Computed values

With DFT (r2SCAN), we obtain for alpha-PbO2-type SnO2 (Pbcn) an average on-site IFC (Sn) of 412 N/m and an average on-site IFC (O) of 239 N/m. Calculations on FePt3O8 (P63mc) with DFT (r2SCAN) yield an average on-site IFC (Fe) of 166 N/m, an average on-site IFC (Pt) of 682 N/m and an average on-site IFC (O) of 238 N/m. With DFT (r2SCAN), we obtain for Lu₂Zr₂O₇ (C2/m, monoclinic) an average on-site IFC (Lu) of 244 N/m, an average on-site IFC (Zr) of 474 N/m and an average on-site IFC (O) of 203 N/m. Calculations on ordered ZnSe₀.₈S₀.₂ (R3m, rhombohedral) with DFT (r2SCAN) yield an average on-site IFC (Zn) of 101 N/m, an average on-site IFC (Se) of 146 N/m and an average on-site IFC (S) of 133 N/m. Calculations on Li₄(OH)₃Cl (P2₁/m, monoclinic) with DFT (r2SCAN) yield an average on-site IFC (Li) of 82 N/m, an average on-site IFC (O) of 367 N/m, an average on-site IFC (H) of 284 N/m and an average on-site IFC (Cl) of 47 N/m. Calculations on Mn(SO₂)₂(AsF₆)₂ (Fdd2, orthorhombic) with r2SCAN+U yield an average on-site IFC (Mn) of 136 N/m, an average on-site IFC (As) of 829 N/m, an average on-site IFC (S) of 715 N/m, an average on-site IFC (O) of 366 N/m and an average on-site IFC (F) of 184 N/m. Calculations on Sr₂SnO₂Se₂ (C2/m, monoclinic) with DFT (r2SCAN) yield an average on-site IFC (Sr) of 100 N/m, an average on-site IFC (Sn) of 261 N/m, an average on-site IFC (O) of 164 N/m and an average on-site IFC (Se) of 77 N/m. With DFT (r2SCAN), we obtain for ordered InSn₀.₅Si₀.₅P₂ (Fmm2, orthorhombic) an average on-site IFC (In) of 119 N/m, an average on-site IFC (Sn) of 95 N/m, an average on-site IFC (Si) of 225 N/m and an average on-site IFC (P) of 157 N/m. Calculations on TiV₃O₉ (Cc, monoclinic) with r2SCAN+U yield an average on-site IFC (Ti) of 258 N/m, an average on-site IFC (V) of 678 N/m and an average on-site IFC (O) of 223 N/m. Calculations on FeAs₃O₉ (Cc, monoclinic) with r2SCAN+U yield an average on-site IFC (Fe) of 238 N/m, an average on-site IFC (As) of 760 N/m and an average on-site IFC (O) of 287 N/m. Calculations on InRhF₆ (R3̄, rhombohedral) with DFT (r2SCAN) yield an average on-site IFC (In) of 318 N/m, an average on-site IFC (Rh) of 591 N/m and an average on-site IFC (F) of 149 N/m. Calculations on NaLi₂AcBi₂ (P3̄m1, trigonal) with r2SCAN+rVV10 yield an average on-site IFC (Na) of 32 N/m, an average on-site IFC (Li) of 34 N/m, an average on-site IFC (Ac) of 77 N/m and an average on-site IFC (Bi) of 71 N/m. Calculations on NiCrO₄ (nickel chromate) (Cmcm, orthorhombic) with r2SCAN+U yield an average on-site IFC (Ni) of 183 N/m, an average on-site IFC (Cr) of 961 N/m and an average on-site IFC (O) of 274 N/m. With r2SCAN+rVV10, we obtain for B1 cesium chloride an average on-site IFC (Cs) of 29 N/m and an average on-site IFC (Cl) of 26 N/m. With DFT (r2SCAN), we obtain for gamma-Ba₄Ta₂O₉ (P6₃/m, hexagonal) an average on-site IFC (Ba) of 99 N/m, an average on-site IFC (Ta) of 572 N/m and an average on-site IFC (O) of 179 N/m. Calculations on LiBa₃SbO₆ (R3̄c, rhombohedral) with DFT (r2SCAN) yield an average on-site IFC (Li) of 26 N/m, an average on-site IFC (Ba) of 115 N/m, an average on-site IFC (Sb) of 557 N/m and an average on-site IFC (O) of 146 N/m. Calculations on CaFe₂P₂ (I4/mmm, tetragonal) with DFT (r2SCAN) yield an average on-site IFC (Ca) of 57 N/m, an average on-site IFC (Fe) of 194 N/m and an average on-site IFC (P) of 160 N/m. Calculations on NdHO (neodymium oxyhydride) (P4/nmm, tetragonal) with DFT (r2SCAN) yield an average on-site IFC (Nd) of 199 N/m, an average on-site IFC (O) of 145 N/m and an average on-site IFC (H) of 51 N/m. With r2SCAN+rVV10, we obtain for monoclinic potassium hexabromotellurate (P2₁/c, monoclinic) an average on-site IFC (K) of 22 N/m, an average on-site IFC (Te) of 180 N/m and an average on-site IFC (Br) of 49 N/m. With r2SCAN+rVV10, we obtain for Bi₂MgF₁₂ (P1̄, triclinic) an average on-site IFC (Bi) of 643 N/m, an average on-site IFC (Mg) of 171 N/m and an average on-site IFC (F) of 137 N/m. With DFT (r2SCAN), we obtain for KNd2CuS4 (Cmcm) an average on-site IFC (K) of 28 N/m, an average on-site IFC (Nd) of 131 N/m, an average on-site IFC (Cu) of 52 N/m and an average on-site IFC (S) of 102 N/m. With DFT (r2SCAN), we obtain for ZrW₂O₈ (zirconium tungstate) (Pmn2₁, orthorhombic) an average on-site IFC (Zr) of 337 N/m, an average on-site IFC (W) of 1035 N/m and an average on-site IFC (O) of 281 N/m. With r2SCAN+rVV10, we obtain for BaYAgSe₂S (Cmcm, orthorhombic) an average on-site IFC (Ag) of 70 N/m, an average on-site IFC (Ba) of 62 N/m, an average on-site IFC (Y) of 107 N/m, an average on-site IFC (Se) of 90 N/m and an average on-site IFC (S) of 108 N/m. With r2SCAN+rVV10, we obtain for CuCrP₂Se₆ (copper chromium selenophosphate) (C2, monoclinic) (remark: At 298 K the displacement of Cu is too large for harmonic theory to hold) an average on-site IFC (Cu) of 7 N/m, an average on-site IFC (Cr) of 158 N/m, an average on-site IFC (P) of 287 N/m and an average on-site IFC (Se) of 124 N/m.